When N on O's site with added H near the interface of amorphous Al2O3 on amorphous In3GaZn2O8 (6.9 Å into the amorphous In3GaZn2O8 from interface 1) is calculated with hybrid DFT (HSE06) (remark: one site in one model; shallow levels aren't counted; includes a wider rearrangement of the stack; a more oxidized form may be more stable; its depth differs with its charge), the stable charge with the Fermi level at the VBM of amorphous In3GaZn2O8 is 6 e and the stable charge with the Fermi level at the CBM of amorphous In3GaZn2O8 is 0.00 e.
We ran HISS on indium interstitial near the heterointerface of an amorphous HfO₂ film on amorphous In₃GaZn₂O₈ (0.7 Å into the amorphous In3GaZn2O8 from interface 1, bonded to 5 O at charge +3, bonded to 1 Hf + 3 O + 1 Zn at charge +1) (remark: one site in one model; shallow levels aren't counted) and found that its stable charge with the Fermi level at the VBM of amorphous In3GaZn2O8 is 3 e and its stable charge with the Fermi level at the CBM of amorphous In3GaZn2O8 is 1 e.